Computed values

compound; symmetry; system; functional; remark; result
Hf-Ru-Rh-Sn compound HfRuRhSn; No. 119; -; r²SCAN; -; magnetic moment 0.00 Bohr magnetons per atom
Fe3NiB2; Fmm2; -; r2SCAN + SOC; -; "m_orb(Ni) for M ∥ c 0.014 Bohr magnetons; Ni orbital moment for magnetization along the a axis 0.020 Bohr magnetons"
Ag2O3 (silver oxide); No. 43; valence-band holes; HSE06 + SOC; -; "Seebeck coefficient S at room temperature and doping concentration 1e+18 cm⁻³ 607 μV/K; Seebeck coefficient S at room temperature and doping concentration 1e+19 cm⁻³ 410 μV/K; Seebeck coefficient S at room temperature and doping concentration 1e+20 cm⁻³ 230 μV/K; Seebeck coefficient S at room temperature and doping concentration 1e+21 cm⁻³ 107 μV/K"
Nb2O5 (niobium oxide); No. 1; molybdenum-for-niobium substitution, Wyckoff position 1a at (0.71, 0.47, 0.0), chemical potentials most favourable to the defect; r2SCAN with HSE06 band edges; further charges may be stable; "formation energy E_f of the defect with charge +1 for a Fermi level at the top of the valence band -2.30 eV; formation energy E_f of the defect with charge 0 for a Fermi level at the top of the valence band 0.29 eV"
BaNb2O6; Pbam; Co on Nb's site, in the growth that favours it most; r2SCAN with HSE06 band edges; -; "formation energy E_f of the defect with charge +2 for a Fermi level at the top of the valence band 1.18 eV; formation energy E_f of the defect with charge +1 for a Fermi level at the top of the valence band 1.78 eV; formation energy E_f of the defect with charge 0 for a Fermi level at the top of the valence band 2.94 eV; formation energy E_f of the defect with charge -1 for a Fermi level at the top of the valence band 4.31 eV; formation energy E_f of the defect with charge -2 for a Fermi level at the top of the valence band 6.04 eV; formation energy E_f of the defect with charge -3 for a Fermi level at the top of the valence band 8.67 eV"
Ba2Ti4O9F2; C2/m; Cr on Ti's site, site 4i at 0.17 0 0.23, in the growth that favours it most; r2SCAN with HSE06 band edges; further charges may be stable; defect formation energy E^f for a mid-gap Fermi level 0.78 eV
Ba-Cd-Bi compound Ba2Cd3Bi4; No. 64; -; r2SCAN+rVV10; -; universal anisotropy 0.32
La(111) on Zr-ended ZrB2(0001) (aluminium diboride structure); -; -; r2SCAN+rVV10; -; interface spacing 3.05 angstrom